Compound, Space group, Functional, Theoretical bandgap [eV], measured
BaCuO2, "Cmcm, No. 63", r2SCAN meta-GGA, 0.99, -
spinel CdFe2O4, Fd-3m, HSE06 hybrid DFT, 3.39, band gap 2.3 eV (n-type electrode)
ordered BiSe0.5S2.5, "Cmcm, No. 63", HSE06 hybrid DFT, 0.40, -
LuAgS2, "I41/amd, No. 141", HSE06 hybrid DFT, 1.80, -
SrSn3Se4, R-3m, r²SCAN+rVV10, 0.29, -
Sr2SiTe2Se2, "P21/m, No. 11", DD-r²SCANH with spin-orbit coupling, 2.16, -
NaBC4N4, "Fd-3m, No. 227", HSE06 hybrid DFT, 8.27, -
CdSnP2 chalcopyrite, -, DD-RSH-CAM with spin-orbit coupling, 1.22, "band gap 1.17 eV (chalcopyrite, direct, lowest interband transition A)"
Ba2SiS4, Pnma, HSE06 hybrid DFT, 4.12, -
Na3AsSe3, P213, DD-r²SCANH with spin-orbit coupling, 3.37, -
Hf4NiBi2, "I4/mcm, No. 140", HSE06 hybrid DFT, 0.00, -
Sc2MgHf, "Pmm2, No. 25", r²SCAN+rVV10, 0.00, -